(100)-oriented Ni2 Sc1 Y1 Zn1 surface [Imm2], 10.3 Å film | LDA | work function 3.84 eV
Bi1 Mg2 Pd1 [P4/mmm], lithium at the magnesium position, 1 in 16 | vdW-DF-cx (remark: doubtful: it includes the strain energy of another functional's geometry) | substitution energy 0.03 eV
(110)-oriented Ir1 Mg1 Ru1 Sn1 surface [F-43m], 6.7 Å film | LDA (remark: doubtful: it includes the strain energy of another functional's geometry) | surface energy 2.12 J/m²
ordered InP0.8As0.2 [I-4] | PET-OMat-S (machine-learned potential) (remark: without LO-TO splitting) | top optical phonon 319 cm⁻¹
CaSeO3 [P21/c], P substituting for O (site 2 of 3), 1 in 24 | SOGGA | theoretical widest gap near the Fermi level 2.235 eV | theoretical gap between filled and empty levels 0.804 eV
ScNiP [Pnma] | r²SCAN | energy of formation -1.28 eV per atom
Heusler ScPd2Al [Fm-3m], silicon at the aluminum position, 1 in 8 | r²SCAN | lattice constant a 6.333 Å | mean distance from the doped site to its 8 nearest neighbours 2.732 Å | change in volume per atom -0.449 %
Mg2In2La2PtLi [P1] | HSEsol | density of states within about 0.4 eV of the Fermi level 0.477 states/eV per atom
(110)-oriented B2 Ni3 Pd1 surface [Fmm2], 7.5 Å film | vdW-DF (remark: doubtful: the cells may differ in a second way, such as a distortion that only some of them made, so their differences needn't come from the stated change) | density of states within about 0.2 eV of the Fermi level 0.605 states/eV per atom
In2 La4 O1 [I4/mmm] | SevenNet-0 (machine-learned potential) | elastic constant C44 3.32 GPa | Poisson's ratio (Hill average) 0.406 | longitudinal speed of sound in a polycrystal 3.261 km/s | transverse speed of sound in a polycrystal 1.296 km/s | elastic Debye temperature 140.2 K
Ba1 Ga1 In3 Mg1 [P3m1] | r²SCAN | density of states within about 0.4 eV of the Fermi level 0.476 states/eV per atom | energy of mixing from BaMgGa4 and BaMgIn4 in the P6/mmm structure 22.01 meV/atom
Mn1 S2, arsenic at the sulfur position in a sheet, 1 in 24 | GGA-PBEsol (remark: doubtful: the moment doesn't fit the electron count, so bands are partly filled on this k-mesh) | density of states within about 0.4 eV of the Fermi level 0.387 states/eV per atom | spin polarisation near the Fermi level -29.31 % | net spin moment of the cell 31.87 μB | largest spin moment on one atom 2.583 μB
La4 Ni3 O8 [I4/mmm], tungsten at the nickel position (site 1 of 2), 1 in 6 | M06-SX (remark: doubtful: differences from other cells or methods may come from unequal k-meshes, smearings or other settings) | largest spin moment on one atom 1.578 μB
C2 Hf3 N5 Nb4 [Cm], neutral nitrogen vacancy (site 3 of 5), 42-atom cell | GGA-PBEsol | density of states within about 0.4 eV of the Fermi level 0.346 states/eV per atom
Rb2GeClBr3 [Immm], neutral Br vacancy (6-fold site), 35-atom cell | r²SCAN | net spin moment of the cell 0.999 μB | largest spin moment on one atom 0.143 μB
N1 O2 Ti1 Y1 [I212121], neutral oxygen self-interstitial, 40-atom cell | HISS | theoretical widest gap near the Fermi level 2.419 eV | theoretical gap between filled and empty levels 2.419 eV
(0001)-oriented Ag2 Pt7 surface [P-31m], 20.7 Å film | EAM (force field) | surface energy 2.57 J/m²
CuZn [R-3m], Hf substituting for Zn, under +1.5% of biaxial strain in the (111) plane, 1 in 16 | GGA-PBEsol | density of states within about 0.4 eV of the Fermi level 0.339 states/eV per atom
(001)-oriented Sr1 Zn1 surface [Pnma], 9.3 Å film | optB88-vdW | theoretical band gap 0.00 eV
N1 O3 Zr6 [R3] | HSE06 | theoretical band gap 0.00 eV
W2SO5 [P4mm] | r²SCAN | bulk modulus 54 GPa
Co3 Si1 [P63/mmc], rhodium at the cobalt position, 1 in 18 | PET-OMat-S (machine-learned potential) | substitution energy 0.01 eV
La2Pt3IrSn4 [C222] | r²SCAN | lattice constant a 6.457 Å | lattice constant b 6.482 Å | lattice constant c 10.76 Å
beta-CoGa, tin at the cobalt position, 1 in 16 | GGA-PBEsol | substitution energy 3.56 eV
Ag6 La7 Nd1 Rh2 [Fmm2] | GGA-PBEsol (remark: doubtful: the k-mesh, or the interpolation on it, may be too coarse) | lattice constant a 7.905 Å | lattice constant b 9.596 Å | lattice constant c 22.01 Å
Nb1 O5 Ta1 [P21/m] | GGA-PBEsol | energy of formation -2.80 eV per atom
I7 Ta3 Te1 [P63mc], 2D sheet, 2 layers | LDA (remark: doubtful) | electron affinity 5.31 eV
(010)-oriented Al1 As1 Ca2 Ge1 surface [P21/m], 16.9 Å film | r²SCAN | electron affinity 3.10 eV
Al1 Mg6 Zn1 [C2/m], neutral magnesium vacancy (next to 2 Al, 8 Mg and 2 Zn), 32-atom cell, from the pure elements | PET-MAD-S 1.6 (machine-learned potential) | defect formation energy 0.82 eV
C3 Ta4 Zr1 [P63/mmc], germanium at the carbon position (site 1 of 2), 16.7% Ge | HSE06 | density of states within about 0.4 eV of the Fermi level 0.433 states/eV per atom
Au3 Bi5 Sb1 [P31m], neutral bismuth vacancy (12-fold site), 27-atom cell, from the pure elements | HSE06 (remark: doubtful: it includes the strain energy of another functional's geometry) | defect formation energy 0.30 eV
(010)-oriented As1 Au1 Te1 surface [P-1], 10.7 Å film | rev-vdW-DF2 (remark: doubtful: it includes the strain energy of another functional's geometry) | surface energy 0.27 J/m²